1. cubic BiNiAu (space group F-43m, cubic), substitutional silver impurity at the nickel site (AgNi), 1 out of 8: HSE (remark: doubtful: it includes the strain energy of another functional's geometry) substitution energy 0.37 eV
2. triclinic Al11PdLa (space group P-1, triclinic), neutral aluminum vacancy (VAl) (next to 9 Al, 2 La and 1 Pd), 26-atom supercell: GGA-PBEsol density of states within about 0.4 eV of the Fermi level 0.441 states/eV per atom
3. tetragonal AlNb2Ta (space group P4/mmm, tetragonal), (110) slab, film thickness 4.8 Å: optPBE-vdW work function 4.80 eV
4. tetragonal Ni2RuW (space group I4/mmm, tetragonal): r²SCAN lattice constant a 3.644 Å, lattice constant c 7.547 Å, density 13.33 g/cm³, mean distance to the nearest neighbour 2.577 Å, shortest distance between two atoms 2.577 Å
5. trigonal InB3N4 (space group P3m1, trigonal): GGA-PBEsol calculated band gap 0.00 eV
6. tetragonal GaCu2BaS4 (space group I-42m, tetragonal), (100) slab, film thickness 9.5 Å: r²SCAN (remark: doubtful: the cell's symmetry or starting geometry may have kept it from a lower structure) work function 5.42 eV
7. cubic PbZn3Se4 (space group Pm-3m, cubic): r²SCAN volume 21.6 Å³/atom
8. cubic InAgIrMg (space group F-43m, cubic), neutral silver antisite on the iridium site (AgIr), 32-atom supercell, referenced to the pure elements: GGA-PBEsol (remark: doubtful) formation energy 0.09 eV
9. RuRh4 (space group I4/m), (001) surface, 5.7 Å film: HSE (remark: doubtful: it includes the strain energy of another functional's geometry) surface energy 2.82 J/m2
10. trigonal Ta2CSeTe (space group P3m1, trigonal), two-dimensional structure, 1 ML: HSE06+D3(BJ) density of states within about 0.2 eV of the Fermi level 0.173 states/eV per atom
11. monoclinic PtSn2NbTe7Se (space group Pm, monoclinic): DFT-LDA density of states within about 0.4 eV of the Fermi level 0.521 states/eV per atom
12. orthorhombic SnZnAgZr (space group Pmmm, orthorhombic), substitutional cadmium impurity at the tin site (CdSn), 1 out of 8: DFT-LDA (remark: doubtful: it includes the strain energy of another functional's geometry) substitution energy 0.77 eV